DFT results

[GGA-PBEsol] SnMn16Ge (C2/m, #12), +2.4% uniaxial strain along [010] (remark: doubtful: the average over energy may be far from the value at the Fermi level itself, and can even change the other way): electronic density of states near the Fermi level (within about 0.4 eV) = 1.212 states/eV per atom
[DFT-LDA] Cd3Al2O6 (R3m) (remark: doubtful: it includes the strain energy of another functional's geometry): E_form = -1.93 eV/atom
[vdW-DF-cx] scheelite-type CaMoO4 (I41/a): E_form = -2.76 eV/atom [measured: formation enthalpy -1541.4 kJ/mol (single crystal, 298 K)]
[GGA-PBEsol] TlSnAgS3 (Cmcm, #63), -0.8% biaxial strain in the (001) plane: average volume per atom = 22.3 Å^3/atom